First-principles data

hybrid DFT (HSE06) predicts that an As vacancy near the Al2O3/In0.5Ga0.5As(001) interface with As termination (6.8 Å deep in In0.5Ga0.5As, measured from interface 1 (upper As-terminated (001) face of In0.5Ga0.5As against Al2O3), 2 Ga + 2 In neighbours) (remark: one site in one model; one charge is only metastable; this method missed its lab check; includes rebonding) has a vertical CTL from q = +2 to q = +1 with respect to the In0.5Ga0.5As VBM of 0.17 eV, an E_rel (q: +2 → +1, after the vertical transition) of 0.72 eV and a total mass-weighted displacement, +2/+1 of 8.1 amu^½ Å.
hybrid DFT (HSE06) predicts that an As vacancy near the interface of pseudomorphic In0.5Al0.5As on In0.5Ga0.5As(001) (9.5 Å into the In0.5Ga0.5As from interface 2, at a site bonded to 2 Ga + 2 In) (remark: one site in one model; one charge is only metastable; not converged with the cell's size; this method missed its lab check; includes rebonding) has a vertical CTL from q = 0 to q = -1 with respect to the In0.5Ga0.5As VBM of 1.09 eV, an E_rel (q: 0 → -1, after the vertical transition) of 0.41 eV, a vertical CTL from q = -1 to q = 0 with respect to the In0.5Ga0.5As VBM of 0.39 eV, an E_rel (q: -1 → 0, after the vertical transition) of 0.30 eV and a total mass-weighted displacement, 0/-1 of 8.0 amu^½ Å.